DFT results

Compound & System & Functional & Remark & Result \\
\hline
hydrogen-covered Si(001)-(2×1) surface, apart from the reaction site, with one germanium atom directly underneath that site & reaction SiHCl3(g) → SiHCl2* + Cl* (dissociative adsorption) at the two atoms of one dimer (bare Si and bare Si), surface cell area 2.36 nm² & transition-state theory on r²SCAN+rVV10 & this method missed its lab check on barriers & log10 of the rate constant in s⁻¹ from the adsorbed state at 800 °C 11.0 \\
wurtzite ZnO(0001) with a bridging hydroxyl coverage of 5.6 OH/nm² & reaction O-GaMe2* + H2O → O-GaMe(OH)* + CH4 (co-reactant's ligand exchange; following O-H* + GaMe3 → O-GaMe2* + CH4; the grafted Ga is bonded to one O and one OH of the surface), surface cell area 1.08 nm² & transition-state theory on RPBE//r²SCAN+rVV10 & r2SCAN+rVV10 missed its lab check on barriers; the barrier may be largely the molecule's release from another site; the polar slab has an unscreened field & log10 of the rate constant in s⁻¹ from the adsorbed state at 400 °C 4.5 \\
Si(111) surface with each topmost Si atom bonded to one H atom & etch step (*Si)SiH2F + HF(g) + H2O(g) → *SiH + H2O(g) + SiH2F2(g) (HF breaking the last Si-Si back bond, with H2O as the proton's relay), 1.15 nm² supercell & transition-state theory on rev-vdW-DF2//r²SCAN+rVV10 & r2SCAN+rVV10 missed its lab check on barriers & log10 of the rate constant in s⁻¹ for reaction from the adsorbed state at 25 °C -6.2; log10 of the rate constant in s⁻¹ for reaction from the adsorbed state at 250 °C 0.6; log10 of the rate constant in s⁻¹ for reaction from the adsorbed state at 600 °C 4.1 \\
α-cristobalite SiO2(101) with 4.9 single silanols per nm² & reaction Hf-O-H* + SiH3(NiPr2) → Hf-O-SiH3* + HNiPr2 (next cycle's ligand exchange; following O-H* + HfCl4 → O-HfCl3* + HCl and then O-HfCl3* + H2O → O-HfCl2(OH)* + HCl and then O-HfCl2(OH)* + H2O → O-HfCl(OH)2* + HCl and then O-HfCl(OH)2* + H2O → O-Hf(OH)3* + HCl; the grafted Hf is bonded to one O and one OH of the surface), 1.63 nm² cell & transition-state theory on r²SCAN+rVV10 & this method missed its lab check on barriers & log10 of the rate constant in s⁻¹ from the adsorbed state at 100 °C 8.4; log10 of the rate constant in s⁻¹ from the adsorbed state at 200 °C 9.2; log10 of the rate constant in s⁻¹ from the adsorbed state at 300 °C 9.6; log10 of the rate constant in s⁻¹ from the adsorbed state at 400 °C 10.0 \\
hydroxyl-covered α-Al$_2$O$_3$(0001) surface bearing 15.3 bridging OH groups nm⁻² & reaction O-H* + WF6 → O-WF5* + HF (first ligand exchange), surface cell area 1.37 nm² & transition-state theory on ωB97M-V//r²SCAN+rVV10 & r2SCAN+rVV10 missed its lab check on barriers; the products lie above the transition state & log10 k (s⁻¹) for barrier crossing starting from an intermediate, 100 °C 7.4; log10 k (s⁻¹) for barrier crossing starting from an intermediate, 200 °C 8.8; log10 k (s⁻¹) for barrier crossing starting from an intermediate, 300 °C 9.6; log10 k (s⁻¹) for barrier crossing starting from an intermediate, 400 °C 10.2 \\
4H-SiC(0001) with H on all other sites & reaction C2H5* → H* + C2H4(g) (β-hydride elimination; the group's β H atom goes to the Si atom that bore the alkyl) at two neighbouring top atoms (Si-C2H5 and Si-H), surface cell area 0.98 nm² & transition-state theory on HSE06-D3(BJ)//r²SCAN+rVV10 & not checked against measurements & common logarithm of the reaction rate constant over the barrier (s⁻¹) at T = 1100 °C -0.3; common logarithm of the reaction rate constant over the barrier (s⁻¹) at T = 1350 °C 1.8; common logarithm of the reaction rate constant over the barrier (s⁻¹) at T = 1600 °C 3.4 \\
β-Si$_3$N$_4$(0001) with 6.0 × 10^14 cm⁻² NH$_2$ and 6.0 × 10^14 cm⁻² NH & etch step (*N)2(*NH)Si(NH2) + HF(g) + NH3(g) → (*N)2SiF(NH2)···*NH2 + NH3(g) (HF adding across the Si-N back bond (to *NH), with NH3 as the proton's relay), surface unit cell of 1.50 nm² & transition-state theory on rev-vdW-DF2//r²SCAN+rVV10 & r2SCAN+rVV10 missed its lab check on barriers; a lower path may exist & log10 of the rate constant (s⁻¹) from the adsorbed state at 25 °C -12.6; log10 of the rate constant (s⁻¹) from the adsorbed state at 250 °C -2.3; log10 of the rate constant (s⁻¹) from the adsorbed state at 600 °C 3.1 \\
H/Si(001)-(2×1), H-covered everywhere but the reaction site & reaction SiH2Cl2(g) → SiH2Cl* + Cl* (dissociative adsorption; SiH2Cl goes to the Sn atom and Cl to the Si atom) at the two atoms of one dimer (bare Si and bare Sn), surface cell area 2.36 nm² & transition-state theory on HSE06-D3(BJ)//r²SCAN+rVV10 & r2SCAN+rVV10 missed its lab check on barriers; a barrierless path may exist & log10 of the rate constant in s⁻¹ from the adsorbed state at 800 °C 10.1; log10 of the rate constant in s⁻¹ from the adsorbed state at 1000 °C 10.4 \\
hydroxylated m-HfO$_2$($\bar{1}$11) (2.3 terminal OH nm⁻², 2.3 bridging OH nm⁻²) & reaction O-H* + O-Hf(NEt2)3* → (O)2Hf(NEt2)2* + HNEt2 (later ligand exchange; following O-H* + Hf(NEt2)4 → O-Hf(NEt2)3* + HNEt2; the grafted Hf is bonded to two O of the surface), surface cell area 1.31 nm² & transition-state theory on RPBE//r²SCAN+rVV10 & r2SCAN+rVV10 missed its lab check on barriers; a higher saddle may lie on the way; the products lie above the transition state & common logarithm of the reaction rate constant over the barrier (s⁻¹) at T = 100 °C 8.4; common logarithm of the reaction rate constant over the barrier (s⁻¹) at T = 200 °C 9.4; common logarithm of the reaction rate constant over the barrier (s⁻¹) at T = 300 °C 10.0; common logarithm of the reaction rate constant over the barrier (s⁻¹) at T = 400 °C 10.5 \\
Cu(100) with 1.0 F per nm² on its terrace & etch step *Cu + *F → CuF(g) (the Cu is an adatom, and takes F from the terrace), 1.01 nm² cell & transition-state theory on r²SCAN+rVV10 & not checked against measurements; a higher saddle may lie on the way; the products lie above the transition state & log10(k [s⁻¹]) of the activated step at 25 °C 9.2; log10(k [s⁻¹]) of the activated step at 250 °C 10.7; log10(k [s⁻¹]) of the activated step at 600 °C 11.5 \\